According to HSE06-D3(BJ)//r2SCAN+rVV10, the etch step (*Si)GeHF2 → *SiH + GeF2(g) (GeF2 leaving) on Si(111) with one H on each top Si atom (1.15 nm² surface cell) (remark: not checked against measurements) has a reaction energy to the adsorbed products, before desorption of 0.45 eV.
At the ωB97M(2) with measured sublimation enthalpies and rev-vdW-DF2's formation energy of the solid level, the reaction Ni(PF3)4(g) + 2 SiH3CH3(g) → NiSi2(s) + 4 PF3(g) + 2 H2(g) + 2 CH4(g) (remark: the same calculation in ωB97M-V missed its lab check) shows a heat of reaction at 298 K (ΔH) of 1.93 eV.